Computed values

formula; symmetry; method; remark; mean distance between the tellurium site and the 4 closest atoms [Å]
copper tin telluride (Cu2SnTe3); Cc; DFT-PBE; -; 2.689
ordered Mg0.5Cd0.25Zn0.25Te; Cm; DFT-PBE; -; 2.797
Na6Te2O8FCl; Fm-3m; DFT-PBEsol; doubtful; 1.821
ordered Cd0.25Zn0.75Te; Pm; DFT-PBEsol; -; 2.670